Calculated properties

According to PBEsol, Al substituting for Ni at the Σ5 (310)[001] symmetric tilt grain boundary in CsCl-type NiAl (1.29 solute atoms per nm²) (remark: not checked against measurements) has a lowest segregation energy relative to the same kind of site in bulk NiAl (negative if bound) of -1.00 eV.